* Al₂GeO₄(OH)₂ (C2/c, no. 15): r2SCAN root-mean-square displacement of aluminum atoms along a at 298 K 0.065 Å, square root of the b-axis mean-square displacement of Al at 298 K 0.061 Å, rms displacement of Al along c at 298 K 0.063 Å, root-mean-square displacement of germanium atoms along a at 298 K 0.055 Å, square root of the b-axis mean-square displacement of Ge at 298 K 0.056 Å, rms displacement of Ge along c at 298 K 0.056 Å
* Sr2FeTaO6 (P21/c): r2SCAN+U root-mean-square displacement of strontium atoms along a at 298 K 0.082 Å, square root of the b-axis mean-square displacement of Sr at 298 K 0.089 Å, rms displacement of Sr along c at 298 K 0.083 Å, root-mean-square displacement of iron atoms along a at 298 K 0.061 Å, square root of the b-axis mean-square displacement of Fe at 298 K 0.061 Å, rms displacement of Fe along c at 298 K 0.061 Å
* Tl₂PaBr₆ (P2₁/c, no. 14): r2SCAN+rVV10 root-mean-square displacement of thallium atoms along a at 298 K 0.227 Å, square root of the b-axis mean-square displacement of Tl at 298 K 0.221 Å, rms displacement of Tl along c at 298 K 0.220 Å, root-mean-square displacement of protactinium atoms along a at 298 K 0.161 Å, square root of the b-axis mean-square displacement of Pa at 298 K 0.169 Å, rms displacement of Pa along c at 298 K 0.155 Å
* Ba₂ZnSe₃ (Pnma, no. 62): r2SCAN+rVV10 root-mean-square displacement of barium atoms along a at 298 K 0.111 Å, square root of the b-axis mean-square displacement of Ba at 298 K 0.098 Å, rms displacement of Ba along c at 298 K 0.105 Å, root-mean-square displacement of zinc atoms along a at 298 K 0.108 Å, square root of the b-axis mean-square displacement of Zn at 298 K 0.116 Å, rms displacement of Zn along c at 298 K 0.106 Å
* ordered TiGe₁.₅Si₀.₅ (C222₁, no. 20): r2SCAN root-mean-square displacement of silicon atoms along a at 298 K 0.079 Å, square root of the b-axis mean-square displacement of Si at 298 K 0.086 Å, rms displacement of Si along c at 298 K 0.068 Å
* KMgSb (P4/nmm, no. 129): r2SCAN+rVV10 rms displacement of K along c at 298 K 0.143 Å, root-mean-square displacement of potassium perpendicular to the c axis at 298 K 0.146 Å, rms displacement of Mg along c at 298 K 0.124 Å, root-mean-square displacement of magnesium perpendicular to the c axis at 298 K 0.111 Å, rms displacement of Sb along c at 298 K 0.113 Å, root-mean-square displacement of antimony perpendicular to the c axis at 298 K 0.104 Å
* Li₂SnTeO₆ (Pnn2, no. 34): r2SCAN root-mean-square displacement of tellurium atoms along a at 298 K 0.064 Å, square root of the b-axis mean-square displacement of Te at 298 K 0.053 Å, rms displacement of Te along c at 298 K 0.055 Å, root-mean-square displacement of oxygen atoms along a at 298 K 0.086 Å, square root of the b-axis mean-square displacement of O at 298 K 0.075 Å, rms displacement of O along c at 298 K 0.083 Å
* Ba₄FeTaO₈ (Cmmm, no. 65): r2SCAN+U root-mean-square displacement of tantalum atoms along a at 298 K 0.057 Å, square root of the b-axis mean-square displacement of Ta at 298 K 0.063 Å, rms displacement of Ta along c at 298 K 0.057 Å, root-mean-square displacement of oxygen atoms along a at 298 K 0.092 Å, square root of the b-axis mean-square displacement of O at 298 K 0.086 Å, rms displacement of O along c at 298 K 0.092 Å
* Na₂Zn(PO₄)(OH) (P2₁/c, no. 14): r2SCAN root-mean-square displacement of oxygen atoms along a at 298 K 0.120 Å, square root of the b-axis mean-square displacement of O at 298 K 0.119 Å, rms displacement of O along c at 298 K 0.119 Å
* BaZn(SeO₄)₂ (R-3, no. 148): r2SCAN rms displacement of Ba along c at 298 K 0.121 Å, root-mean-square displacement of barium perpendicular to the c axis at 298 K 0.101 Å, rms displacement of Zn along c at 298 K 0.100 Å, root-mean-square displacement of zinc perpendicular to the c axis at 298 K 0.091 Å, rms displacement of Se along c at 298 K 0.092 Å, root-mean-square displacement of selenium perpendicular to the c axis at 298 K 0.078 Å
* MnPt2 (I41/amd): r2SCAN rms displacement of Mn along c at 298 K 0.071 Å, root-mean-square displacement of manganese perpendicular to the c axis at 298 K 0.072 Å, rms displacement of Pt along c at 298 K 0.062 Å, root-mean-square displacement of platinum perpendicular to the c axis at 298 K 0.064 Å
* LiNb₂O₅ (Cmcm, no. 63): r2SCAN root-mean-square displacement of oxygen atoms along a at 298 K 0.097 Å, square root of the b-axis mean-square displacement of O at 298 K 0.084 Å, rms displacement of O along c at 298 K 0.085 Å
* SrGaPO (P6₃mc, no. 186): r2SCAN rms displacement of Sr along c at 298 K 0.109 Å, root-mean-square displacement of strontium perpendicular to the c axis at 298 K 0.085 Å, rms displacement of Ga along c at 298 K 0.083 Å, root-mean-square displacement of gallium perpendicular to the c axis at 298 K 0.086 Å, rms displacement of P along c at 298 K 0.090 Å, root-mean-square displacement of phosphorus perpendicular to the c axis at 298 K 0.079 Å
* RuIn₃ (P4₂/mnm, no. 136): r2SCAN rms displacement of Ru along c at 298 K 0.068 Å, root-mean-square displacement of ruthenium perpendicular to the c axis at 298 K 0.063 Å, rms displacement of In along c at 298 K 0.098 Å, root-mean-square displacement of indium perpendicular to the c axis at 298 K 0.092 Å
* PrMnGeO5 (P-1): r2SCAN+U root-mean-square displacement of germanium atoms along a at 298 K 0.066 Å, square root of the b-axis mean-square displacement of Ge at 298 K 0.062 Å, rms displacement of Ge along c at 298 K 0.061 Å, root-mean-square displacement of oxygen atoms along a at 298 K 0.084 Å, square root of the b-axis mean-square displacement of O at 298 K 0.082 Å, rms displacement of O along c at 298 K 0.081 Å
* Cs₂PtCl₄ (P4/mmm, no. 123): r2SCAN+rVV10 rms displacement of Cs along c at 298 K 0.151 Å, root-mean-square displacement of cesium perpendicular to the c axis at 298 K 0.188 Å, rms displacement of Pt along c at 298 K 0.143 Å, root-mean-square displacement of platinum perpendicular to the c axis at 298 K 0.145 Å, rms displacement of Cl along c at 298 K 0.191 Å, root-mean-square displacement of chlorine perpendicular to the c axis at 298 K 0.157 Å
* CaLa₄Si₃O₁₃ (P6₃, no. 173): r2SCAN rms displacement of Ca along c at 298 K 0.068 Å, root-mean-square displacement of calcium perpendicular to the c axis at 298 K 0.100 Å, rms displacement of La along c at 298 K 0.067 Å, root-mean-square displacement of lanthanum perpendicular to the c axis at 298 K 0.074 Å, rms displacement of Si along c at 298 K 0.068 Å, root-mean-square displacement of silicon perpendicular to the c axis at 298 K 0.066 Å
* Cs₂LiGaF₆ (P-3m1, no. 164): r2SCAN rms displacement of F along c at 298 K 0.135 Å, root-mean-square displacement of fluorine perpendicular to the c axis at 298 K 0.141 Å
* La₃InS₆ (P2₁2₁2, no. 18): r2SCAN root-mean-square displacement of lanthanum atoms along a at 298 K 0.092 Å, square root of the b-axis mean-square displacement of La at 298 K 0.091 Å, rms displacement of La along c at 298 K 0.082 Å, root-mean-square displacement of indium atoms along a at 298 K 0.095 Å, square root of the b-axis mean-square displacement of In at 298 K 0.099 Å, rms displacement of In along c at 298 K 0.129 Å
* CaAu₂F₈ (P4/mcc, no. 124): r2SCAN rms displacement of Ca along c at 298 K 0.095 Å, root-mean-square displacement of calcium perpendicular to the c axis at 298 K 0.111 Å, rms displacement of Au along c at 298 K 0.110 Å, root-mean-square displacement of gold perpendicular to the c axis at 298 K 0.105 Å, rms displacement of F along c at 298 K 0.152 Å, root-mean-square displacement of fluorine perpendicular to the c axis at 298 K 0.147 Å
* Ag2BeSnSe4 (I-42m): r2SCAN+rVV10 rms displacement of Ag along c at 298 K 0.153 Å, root-mean-square displacement of silver perpendicular to the c axis at 298 K 0.211 Å, rms displacement of Be along c at 298 K 0.132 Å, root-mean-square displacement of beryllium perpendicular to the c axis at 298 K 0.119 Å, rms displacement of Sn along c at 298 K 0.119 Å, root-mean-square displacement of tin perpendicular to the c axis at 298 K 0.106 Å
* CaIr2O6 (Pnma): r2SCAN root-mean-square displacement of oxygen atoms along a at 298 K 0.077 Å, square root of the b-axis mean-square displacement of O at 298 K 0.073 Å, rms displacement of O along c at 298 K 0.075 Å
* Ga₂Al₂GeO₈ (C2/m, no. 12): r2SCAN root-mean-square displacement of gallium atoms along a at 298 K 0.065 Å, square root of the b-axis mean-square displacement of Ga at 298 K 0.052 Å, rms displacement of Ga along c at 298 K 0.064 Å, root-mean-square displacement of aluminum atoms along a at 298 K 0.061 Å, square root of the b-axis mean-square displacement of Al at 298 K 0.056 Å, rms displacement of Al along c at 298 K 0.059 Å
* SmMgIn (P-62m, no. 189): r2SCAN rms displacement of Sm along c at 298 K 0.087 Å, root-mean-square displacement of samarium perpendicular to the c axis at 298 K 0.094 Å, rms displacement of Mg along c at 298 K 0.108 Å, root-mean-square displacement of magnesium perpendicular to the c axis at 298 K 0.102 Å, rms displacement of In along c at 298 K 0.085 Å, root-mean-square displacement of indium perpendicular to the c axis at 298 K 0.095 Å
* Bi₂O₂Te (I4/mmm, no. 139): r2SCAN rms displacement of Bi along c at 298 K 0.100 Å, root-mean-square displacement of bismuth perpendicular to the c axis at 298 K 0.109 Å, rms displacement of O along c at 298 K 0.096 Å, root-mean-square displacement of oxygen perpendicular to the c axis at 298 K 0.087 Å, rms displacement of Te along c at 298 K 0.131 Å, root-mean-square displacement of tellurium perpendicular to the c axis at 298 K 0.106 Å
* SrGeIrO₆ (P-31c, no. 163): r2SCAN rms displacement of O along c at 298 K 0.091 Å, root-mean-square displacement of oxygen perpendicular to the c axis at 298 K 0.084 Å
* GaSiS₃ (P-31m, no. 162): r2SCAN+rVV10 rms displacement of Ga along c at 298 K 0.153 Å, root-mean-square displacement of gallium perpendicular to the c axis at 298 K 0.095 Å, rms displacement of Si along c at 298 K 0.124 Å, root-mean-square displacement of silicon perpendicular to the c axis at 298 K 0.081 Å, rms displacement of S along c at 298 K 0.130 Å, root-mean-square displacement of sulfur perpendicular to the c axis at 298 K 0.087 Å
* kukharenkoite Ba₂Ce(CO₃)₃F: r2SCAN+U root-mean-square displacement of fluorine atoms along a at 298 K 0.114 Å, square root of the b-axis mean-square displacement of F at 298 K 0.130 Å, rms displacement of F along c at 298 K 0.102 Å
* LaAuO₃ (Pbcm, no. 57): r2SCAN root-mean-square displacement of lanthanum atoms along a at 298 K 0.071 Å, square root of the b-axis mean-square displacement of La at 298 K 0.076 Å, rms displacement of La along c at 298 K 0.068 Å, root-mean-square displacement of gold atoms along a at 298 K 0.077 Å, square root of the b-axis mean-square displacement of Au at 298 K 0.066 Å, rms displacement of Au along c at 298 K 0.059 Å
* RbZn(HSeO₃)₂Br (P2/c, no. 13): r2SCAN root-mean-square displacement of rubidium atoms along a at 298 K 0.135 Å, square root of the b-axis mean-square displacement of Rb at 298 K 0.140 Å, rms displacement of Rb along c at 298 K 0.163 Å, root-mean-square displacement of zinc atoms along a at 298 K 0.120 Å, square root of the b-axis mean-square displacement of Zn at 298 K 0.143 Å, rms displacement of Zn along c at 298 K 0.098 Å
* Rb2CeO3 (C2/m): r2SCAN root-mean-square displacement of rubidium atoms along a at 298 K 0.154 Å, square root of the b-axis mean-square displacement of Rb at 298 K 0.128 Å, rms displacement of Rb along c at 298 K 0.146 Å, root-mean-square displacement of cerium atoms along a at 298 K 0.075 Å, square root of the b-axis mean-square displacement of Ce at 298 K 0.075 Å, rms displacement of Ce along c at 298 K 0.090 Å
* LaAgO₂ (P6₃/mmc, no. 194): r2SCAN rms displacement of Ag along c at 298 K 0.090 Å, root-mean-square displacement of silver perpendicular to the c axis at 298 K 0.160 Å, rms displacement of La along c at 298 K 0.129 Å, root-mean-square displacement of lanthanum perpendicular to the c axis at 298 K 0.075 Å, rms displacement of O along c at 298 K 0.096 Å, root-mean-square displacement of oxygen perpendicular to the c axis at 298 K 0.105 Å